According to r2SCAN on HSE06 geometries, a complex of Mn replacing Ga and Cd replacing Ga in GaN (charge +1, spin 1, about Cs symmetry, nucleus: Ga with 4 N at 1.92 to 2.01 Å, 3.22 Å from the atom with the most spin, mean of 2 alike) has an e²qQ/h for ⁶⁹Ga of 27.7 MHz and a N↑ − N↓ in the atom's Voronoi cell of 0.011 electrons.

According to HISS, Si on Hf's site next to Si on Hf's site in monoclinic HfO2 [P21/c] (net spin 0 μB at charge 0 and 1 μB at charge -1) (remark: one charge is never the lowest (negative U); one vibration describes it poorly; such values missed their lab check) has a S_HR in charge state 0, from the geometry of charge state -1 of 54, an energy of the effective phonon mode at charge 0, 1D configuration coordinate for the 0/-1 transition of 48 meV and an energy of the effective phonon mode at charge -1, 1D configuration coordinate for the 0/-1 transition of 32 meV.

At the LDA level, a (110) superlattice of perovskite SrTiO3 and CaTiO3 (3 and 1 cation planes in turn, stress-free, space group Pnc2) (remark: not checked against measurements) shows a theoretical bandgap of 2.1 eV.

According to ωB97M-V/SMD//B3LYP-D4, the aqueous cleavage of the Si-O bond of Si(NH2)3-OSiH3 (a cluster model of silicon oxynitride) by HO2⁻ (keeping its O-O bond) (3 further explicit waters, etchant at 1 mol/L, associative path) (remark: this method missed its lab check) has an electronic energy of INT3 (adduct) relative to the separated reactants of -56.7 kJ/mol, an E_el(TS4, Si–O cleavage) − E_el(separated reactants) of -22.4 kJ/mol and a ΔE_elec of the product complex vs. separated reactants of -79.9 kJ/mol.

According to r²SCAN, Mg at the Σ9 (221)[1-10] symmetric tilt grain boundary in bcc Mo (1.12 solute atoms per nm²) (remark: this method missed its lab check) has an impurity segregation energy at its preferred segregation site, relative to its preferred site in bulk molybdenum (negative if bound) of -0.93 eV.

According to PBE0-D3(BJ)//ωB97X-D3(BJ), the gas-phase protolysis Ni(CH2CHCH2)Cp + H2O2 → Ni(OOH)Cp + CH3CHCH2 (remark: the same calculation in ωB97M-V missed its lab check on activation energies; part of the path wasn't followed, so the barrier may be higher) has a ΔH‡ (298 K, singlet path, vs. separated reactants) of 51.7 kJ/mol.

At the r2SCAN-D4/SMD//B3LYP-D4 level, Si-Ge bond breaking by HF(aq) in SiGe modeled as a SiH₂(GeH₃)-GeH₃ cluster (1 further explicit water, etchant at 1 mol/L, associative path) (remark: this method missed its lab check; a structure keeps a stray imaginary mode) shows a free energy of the product complex with respect to the isolated reactants at 25 °C of -37.3 kJ/mol.

According to PBEsol ΔSCF on r2SCAN+rVV10 geometries, a C atom (in C4H13N2OZr; bonded to 3 H and N; C-N 1.45 Å) of the adsorbed product of the step O-Zr(NMe2)3* + H2O → O-Zr(NMe2)2(OH)* + HNMe2 (earlier: Zr(NMe2)4 binds at O-H and loses NMe2 as HNMe2) on α-cristobalite SiO₂(101) surface with 4.9 single silanol groups per nm² (coverage 0.61 per nm²) (remark: not checked against measurements; the product may have lower forms) has a ΔBE C 1s vs. isolated Zr(NMe2)4 molecule (C bonded to 3 H and N, 8-atom average) of 0.75 eV.